DFT results

SCAN+rVV10 predicts that O3 Sb1 Y1 [R3m] (remark: doubtful) has a hole effective mass (harmonic mean over directions) of 2.110 m₀.

DFT-PBEsol predicts that As4 Ir4 S1 Se3 [R3] has a hole effective mass (harmonic mean over directions) of 0.453 m₀, a GH of 108.5 GPa, a Young's modulus (Voigt–Reuss–Hill average) of 270.4 GPa, a c11 of 310.5 GPa and a c12 of 94.82 GPa.

WC gives Cs1 Ir1 Se2 [P6₃/mmc] a hole effective mass (harmonic mean over directions) of 0.733 m₀.

DFT-r2SCAN gives CaZrO3 [R3c] a hole effective mass (harmonic mean over directions) of 2.257 m₀.

DFT-PBEsol gives ordered Mg₀.₇₅Hg₀.₂₅O [P3m1] (remark: doubtful: the gap is so narrow that the bands may be inverted) a hole effective mass (harmonic mean over directions) of 0.580 m₀.

LDA (VWN) predicts that Cu1 O1 S1 Y1 [P4/nmm] has a hole effective mass (harmonic mean over directions) of 0.721 m₀.

DFT-PBEsol gives Ba2 K1 O5 Sb1 [Immm] (remark: doubtful) a hole effective mass (harmonic mean over directions) of 1.756 m₀.

r²SCAN+D3(BJ)+SOC predicts that Cs3 F1 H2 [P3̄m1] has a hole effective mass (harmonic mean over directions) of 1.628 m₀.

DFT (LDA) predicts that SrCaHf2N4 [P4mm] has a hole effective mass (harmonic mean over directions) of 0.535 m₀.

HLE17 gives Ag1 As1 Ga2 Se2 [I4̄m2] a hole effective mass (harmonic mean over directions) of 0.213 m₀.

GLLB-SC gives Cd1 S2 Se2 Zn3 [Cm] a hole effective mass (harmonic mean over directions) of 0.419 m₀.

DFT-PBEsol predicts that Cd1 Cl6 P1 Tl1 [P312] has a hole effective mass (harmonic mean over directions) of 1.129 m₀, a GH of 6.40 GPa, a Young's modulus (Voigt–Reuss–Hill average) of 17.37 GPa, a c11 of 35.42 GPa and a c12 of 23.02 GPa.

DFT (LDA) gives P2 S1 Se2 [C2/m] (remark: doubtful: it relaxed to a cell whose proportions differ from the given one's by over 8%) a hole effective mass (harmonic mean over directions) of 0.327 m₀, a GH of 37.66 GPa, a Young's modulus (Voigt–Reuss–Hill average) of 87.78 GPa and a Hill-averaged Poisson ratio of 0.165.

r²SCAN+D3(BJ) predicts that Al2 Ga3 P3 Sb2 [Imm2] has a hole effective mass (harmonic mean over directions) of 0.262 m₀.

DFT-PBEsol gives Rb3CuI2 [Immm] a hole effective mass (harmonic mean over directions) of 2.052 m₀, a GH of 4.79 GPa, a Young's modulus (Voigt–Reuss–Hill average) of 12.36 GPa, a Hill-averaged Poisson ratio of 0.290 and a polycrystalline longitudinal sound velocity of 2.179 km/s.

DFT-PBEsol predicts that Li2 S2 Si1 Te2 Zn1 [C2] has a hole effective mass (harmonic mean over directions) of 1.123 m₀, a GH of 16.77 GPa, a Young's modulus (Voigt–Reuss–Hill average) of 44.10 GPa, a Hill-averaged Poisson ratio of 0.315 and a polycrystalline longitudinal sound velocity of 3.993 km/s.

r²SCAN+D3(BJ)-ATM predicts that SnSiGe4N8 [Pm] (remark: doubtful) has a hole effective mass (harmonic mean over directions) of 4.524 m₀.

DFT-r2SCAN predicts that Al1 In2 N4 Y1 [P4̄2m] has a hole effective mass (harmonic mean over directions) of 1.090 m₀.

DFT-r2SCAN predicts that Ge5 N8 Zr1 [R3̄m] has a hole effective mass (harmonic mean over directions) of 0.450 m₀.

mTASK gives Mg2SnSiN4 [I-42m] a hole effective mass (harmonic mean over directions) of 1.369 m₀.

r²SCAN+rVV10 gives Ge2Bi2S2Te3 [R3m] (remark: doubtful: two programs disagree under rVV10) a hole effective mass (harmonic mean over directions) of 0.423 m₀.

DFT-HSE06 gives Al3 Ir1 Rh2 Ru3 Ti3 [Imm2] a hole effective mass (harmonic mean over directions) of 0.179 m₀, a GH of 154.8 GPa, a Young's modulus (Voigt–Reuss–Hill average) of 382.8 GPa, a highest zone-center phonon frequency of the computed cell of 381.1 cm⁻¹, a ΔE_mix vs. F4̄3m TiRuRhAl and F4̄3m TiRuIrAl of 0.445 meV atom⁻¹ and a Hill-averaged Poisson ratio of 0.236.

DFT-r2SCAN predicts that HfTiGe2C4 [P3m1] (remark: doubtful) has a hole effective mass (harmonic mean over directions) of 1.383 m₀.

mTASK gives S2 Se1 Te1 Zn4 [P4̄m2] (remark: doubtful) a hole effective mass (harmonic mean over directions) of 0.486 m₀.